Computed values

Within GGA-PBE, Co7NiP4 (space group Pm, No. 6) is found to have an E_form of -0.55 eV/atom.
anatase-type ZrO2 was studied in GGA-PBEsol, where its E_form equals -3.52 eV/atom. Experimentally, ZrO2 (phase not stated) has a formation enthalpy of -1097.5 kJ/mol, or -3.7915 eV/atom (single crystal, 298.15 K, combustion calorimetry).